Cr$_3$S$_4$ (space group C2/m), (001) facet, 5.2 Å thick
functional: DFT-PBE
remark: not the ground state
density of states within about 0.2 eV of the Fermi level: 0.680 states/eV per atom
spin polarisation near the Fermi level: 1.27 %
largest spin moment on one atom: 1.960 μB

W$_4$Cr (space group R$\bar{3}$m), (0001) facet, 13.5 Å thick
functional: DFT-PBE
density of states within about 0.2 eV of the Fermi level: 0.710 states/eV per atom

Zr$_2$CO (space group R$\bar{3}$m), (10$\bar{1}$0) facet, 4.7 Å thick
functional: DFT-PBE
density of states within about 0.2 eV of the Fermi level: 0.671 states/eV per atom

Ti$_2$CO (space group R$\bar{3}$m), (11$\bar{2}$0) facet, 4.5 Å thick
functional: RPBE
density of states within about 0.2 eV of the Fermi level: 0.456 states/eV per atom

nickel disilicide (NiSi$_2$), film, in (111) orientation,, ca. 9 Å thick, outermost silicon exchanged for tungsten
functional: DFT-PBEsol
density of states within about 0.2 eV of the Fermi level: 0.878 states/eV per atom

tantalum disulphide (TaS$_2$) (space group R$\bar{3}$m), freestanding sheet, thickness 1 layer
functional: vdW-DF2
density of states within about 0.2 eV of the Fermi level: 0.655 states/eV per atom

ZrNb3C4 (space group R-3m)
functional: DFT (r2SCAN)
density of states within about 0.2 eV of the Fermi level: 0.314 states/eV per atom

ε-tantalum(III) nitride (space group P$\bar{6}$2m), (10$\bar{1}$0) facet, 7.4 Å thick
functional: r²SCAN+SOC
density of states within about 0.2 eV of the Fermi level: 0.351 states/eV per atom

LaIr$_2$As$_2$ (space group P4/nmm), (100) facet, 4.3 Å thick
functional: DFT-PBE
remark: doubtful
density of states within about 0.2 eV of the Fermi level: 0.747 states/eV per atom

NbAl (space group Cmmm), (010) facet, 6.4 Å thick
functional: DFT-PBEsol
density of states within about 0.2 eV of the Fermi level: 0.710 states/eV per atom

γ-TiCu (space group P4/nmm)
functional: DFT-PBE
density of states within about 0.2 eV of the Fermi level: 0.624 states/eV per atom
mean Fermi velocity: 3.779 10⁵ m/s

CuNi3 (space group Pm-3m), (111) surface, 6.0 Å film
functional: DFT (r2SCAN)
remark: doubtful
density of states within about 0.2 eV of the Fermi level: 0.804 states/eV per atom

B2 cobalt monoaluminide (space group Pm$\bar{3}$m), (110) facet, 12.0 Å thick
functional: DFT (r2SCAN)
density of states within about 0.2 eV of the Fermi level: 0.450 states/eV per atom

vanadium monophosphide (VP), film, in (10$\bar{1}$0) orientation,, ca. 8 Å thick, outermost phosphorus exchanged for arsenic
functional: WC
density of states within about 0.2 eV of the Fermi level: 0.927 states/eV per atom
spin polarisation near the Fermi level: -5.27 %
largest spin moment on one atom: 0.429 μB

CoFe (space group Pm$\bar{3}$m), (110) facet, 7.8 Å thick
functional: DFT (LDA)
density of states within about 0.2 eV of the Fermi level: 0.832 states/eV per atom
spin polarisation near the Fermi level: -50.44 %
largest spin moment on one atom: 2.682 μB

HfZrS$_2$Te$_2$ (space group Pm), freestanding sheet, thickness 1 layer
functional: PBE+D3(BJ)
remark: doubtful: the k-mesh, or the interpolation on it, may be too coarse
density of states within about 0.2 eV of the Fermi level: 0.202 states/eV per atom